Simulation summary

CH₃OH* dissociation to CH₂OH* + H* on C₆H₆/Mo(110) with 1.7 C₆H₆ species/nm² (1.75 nm² cell) was studied in optB88-vdW//rev-vdW-DF2 (remark: the same calculation in rev-vdW-DF2 missed its lab check on clean surfaces' barriers), where its activation barrier relative to the adsorbed reactant equals 0.75 eV and its E_a of the reverse step, with the products adsorbed apart as the reference equals 1.25 eV.

Within rev-vdW-DF2, the reaction Rh(acac)(cod)* → Rh(cyclo[CH2CH2CHCHCH2CHCHCH])(acac)* + H* on Rh(111) precovered with 4.5 C2H5 per nm² (1.57 nm² cell, acac: acetylacetonate, cod: 1,5-cyclooctadiene) (remark: this method missed its lab check on clean surfaces' barriers) is found to have an activation barrier relative to the adsorbed reactant of 0.85 eV.